Simulation summary

When the (110) surface plane of Ag₄CuIn in P4/mmm (d_slab = 6.3 Å) is calculated with LDA (remark: doubtful), the mean density of states in a window of roughly ±0.2 eV centred on E_F is 0.472 states/eV per atom. We ran r2SCAN on FeIr₂ in C2/m (remark: not the ground state) and found that its mean density of states in a window of roughly ±0.2 eV centred on E_F is 0.907 states/eV per atom, its spin polarization ratio near the Fermi energy is 7.65 % and its maximum atom-resolved spin moment is 3.174 Bohr magnetons. We ran LDA on the (100) surface plane of NbGeAs in P4/nmm (d_slab = 5.3 Å) and found that its mean density of states in a window of roughly ±0.2 eV centred on E_F is 0.957 states/eV per atom. We ran HSE06 on Mg3La2Zn3 in R3m and found that its mean density of states in a window of roughly ±0.2 eV centred on E_F is 0.378 states/eV per atom. We ran r2SCAN on the (100) surface plane of BaFe₂Se₄ in I4/m (d_slab = 3.8 Å) and found that its mean density of states in a window of roughly ±0.2 eV centred on E_F is 0.362 states/eV per atom, its spin polarization ratio near the Fermi energy is 61.41 % and its maximum atom-resolved spin moment is 2.743 Bohr magnetons. We ran HSE06 on Sc₂SbS in R3̄m and found that its mean density of states in a window of roughly ±0.2 eV centred on E_F is 0.372 states/eV per atom and its mean magnitude of the group velocity on the Fermi surface is 5.804 10⁵ m/s. We ran PBEsol on the (010) surface plane of Rh₆NiAl₅ in Cmmm (d_slab = 18.8 Å) and found that its mean density of states in a window of roughly ±0.2 eV centred on E_F is 0.666 states/eV per atom, its spin polarization ratio near the Fermi energy is -35.18 % and its maximum atom-resolved spin moment is 0.617 Bohr magnetons. We ran r2SCAN on the (110) surface of FePt4Pd4 in I4/mmm (5.8 Å film) and found that its mean density of states in a window of roughly ±0.2 eV centred on E_F is 1.063 states/eV per atom, its spin polarization ratio near the Fermi energy is -9.39 % and its maximum atom-resolved spin moment is 3.582 Bohr magnetons. When the (101) surface plane of LaGa₆ in P4/nbm (d_slab = 11.8 Å) is calculated with PBEsol, the mean density of states in a window of roughly ±0.2 eV centred on E_F is 0.349 states/eV per atom. When the (010) surface of MnFe2Co8Ni in Cmm2 (15.7 Å film) is calculated with r2SCAN, the mean density of states in a window of roughly ±0.2 eV centred on E_F is 0.751 states/eV per atom, the spin polarization ratio near the Fermi energy is -65.49 % and the maximum atom-resolved spin moment is 3.338 Bohr magnetons. We ran BEEF-vdW on the (001) surface plane of MgScGa in Pnma (d_slab = 12.4 Å) and found that its mean density of states in a window of roughly ±0.2 eV centred on E_F is 0.884 states/eV per atom. We ran PBEsol on the (110) surface plane of La₄SbSe₂S in Imma (d_slab = 9.1 Å) and found that its mean density of states in a window of roughly ±0.2 eV centred on E_F is 0.456 states/eV per atom. We ran HSE06 on tetrataenite (FeNi) and found that its mean density of states in a window of roughly ±0.2 eV centred on E_F is 0.397 states/eV per atom, its spin polarization ratio near the Fermi energy is -51.78 % and its maximum atom-resolved spin moment is 3.035 Bohr magnetons. Experiment gives Fe0.5Ni0.5 (alloy, Fm-3m) an ordered moment of 2.6 μB (for Fe, neutron diffraction and magnetometry). We ran r2SCAN on a (010) film of PtNi2 (about 11 Å thick) and found that its mean density of states in a window of roughly ±0.2 eV centred on E_F is 1.034 states/eV per atom, its spin polarization ratio near the Fermi energy is -76.73 % and its maximum atom-resolved spin moment is 0.960 Bohr magnetons. We ran HSE06 on the (110) surface of Ir2PdGa3 in P4/mmm (6.2 Å film) and found that its mean density of states in a window of roughly ±0.2 eV centred on E_F is 0.391 states/eV per atom. When the (10-11) surface of Mo6Ni7 in R-3m (8.0 Å film) is calculated with LDA, the mean density of states in a window of roughly ±0.2 eV centred on E_F is 1.273 states/eV per atom. When In4GaTe4Se in Imm2 is calculated with r2SCAN, the mean density of states in a window of roughly ±0.2 eV centred on E_F is 0.461 states/eV per atom. We ran HSE06 on the (110) surface plane of HfPd₄Zn₅ in P4/mmm (d_slab = 8.7 Å) and found that its mean density of states in a window of roughly ±0.2 eV centred on E_F is 0.411 states/eV per atom. We ran PBEsol on the (112̄0) surface plane of HfNb₂WN₄ in P6̄m2 (d_slab = 5.9 Å) and found that its mean density of states in a window of roughly ±0.2 eV centred on E_F is 0.570 states/eV per atom. When the (10-11) surface of CaMg6Zn6 in P6/mmm (4.2 Å film) is calculated with r2SCAN, the mean density of states in a window of roughly ±0.2 eV centred on E_F is 0.511 states/eV per atom. We ran PBEsol on the (100) surface of CaLa2As2 in P4/mbm (4.0 Å film) and found that its mean density of states in a window of roughly ±0.2 eV centred on E_F is 1.388 states/eV per atom. When RuIr in P-6m2 is calculated with r2SCAN+SOC, the mean density of states in a window of roughly ±0.2 eV centred on E_F is 0.870 states/eV per atom. When Zr₅Ru in P4/mmm is calculated with PBEsol, the mean density of states in a window of roughly ±0.2 eV centred on E_F is 1.019 states/eV per atom, the Voigt–Reuss–Hill shear modulus is 49.85 GPa, the Young's modulus E in the Hill approximation is 130.9 GPa, the elastic constant C11 is 212.8 GPa, the elastic constant C12 is 72.86 GPa and the elastic constant C13 is 87.38 GPa. When V2Ru in P-3m1 is calculated with PBEsol, the mean density of states in a window of roughly ±0.2 eV centred on E_F is 0.743 states/eV per atom, the mean magnitude of the group velocity on the Fermi surface is 4.318 10⁵ m/s, the Voigt–Reuss–Hill shear modulus is 121.0 GPa, the Young's modulus E in the Hill approximation is 313.3 GPa, the elastic constant C11 is 419.0 GPa and the elastic constant C12 is 195.3 GPa.